optB86b-vdW gives Mo4Se5Te3 (P3m1) a ΔE_f of -0.5 eV/atom.
SCAN+rVV10 gives tetragonal BaLi₂Se₂ (I4/mmm) a ΔE_f of -1.8 eV/atom.
PET-OMAD-S (machine-learned potential) predicts that tetragonal Cd₄In₂S₈Zn (I-4m2) has a ΔE_f of -0.6 eV/atom.
PET-MAD-S 1.6 (machine-learned potential) predicts that Sn5Ge2Si3 (Imm2) has a ΔE_f of 0.1 eV/atom.
HSE06 hybrid DFT gives trigonal Sr₂Zn₃ (P-3m1) (remark: doubtful: it includes the strain energy of another functional's geometry) a ΔE_f of -0.1 eV/atom.
r2SCAN meta-GGA gives rhombohedral HgPb₃Te₄ (R3m) a ΔE_f of -0.3 eV/atom.
RPA@r2SCAN gives trigonal AsB₃N₂ (P3m1) a ΔE_f of -0.2 eV/atom.
r2SCAN meta-GGA predicts that tetragonal AlMg₃Y₄ (P4/mmm) has a ΔE_f of -0.2 eV/atom.
HSE06 hybrid DFT gives triclinic K₂O₈SSe (P1) (remark: doubtful: it relaxed to a cell whose proportions differ from the given one's by over 8%) a ΔE_f of -1.2 eV/atom.
r2SCAN meta-GGA predicts that monoclinic Ca₃F₃N (P2₁/m) has a ΔE_f of -3.1 eV/atom.
DFT-LDA gives cubic Cu₄IrTa (F-43m) a ΔE_f of -0.1 eV/atom.
DFT-LDA predicts that trigonal HfO₆TiW (P312) has a ΔE_f of -3.1 eV/atom.